r2SCAN+rVV10 gives Cs$_2$AgNbS$_4$ in Fddd a 1D u$_{rms}$(Cs) at 298 K of 0.179 angstrom, a 1D u$_{rms}$(Ag) at 298 K of 0.177 angstrom, a 1D u$_{rms}$(Nb) at 298 K of 0.124 angstrom and a 1D u$_{rms}$(S) at 298 K of 0.155 angstrom.
r2SCAN gives MgSnN2 in Pna21 a 1D u$_{rms}$(Mg) at 298 K of 0.074 angstrom, a 1D u$_{rms}$(Sn) at 298 K of 0.063 angstrom and a 1D u$_{rms}$(N) at 298 K of 0.072 angstrom.
r2SCAN+rVV10 gives K$_2$CaZrSe$_4$ in P2/m a 1D u$_{rms}$(K) at 298 K of 0.127 angstrom, a 1D u$_{rms}$(Ca) at 298 K of 0.099 angstrom, a 1D u$_{rms}$(Zr) at 298 K of 0.097 angstrom and a 1D u$_{rms}$(Se) at 298 K of 0.095 angstrom.
r2SCAN+rVV10 gives BaSnTe$_2$ in P2$_1$/c a 1D u$_{rms}$(Ba) at 298 K of 0.141 angstrom, a 1D u$_{rms}$(Sn) at 298 K of 0.158 angstrom and a 1D u$_{rms}$(Te) at 298 K of 0.143 angstrom.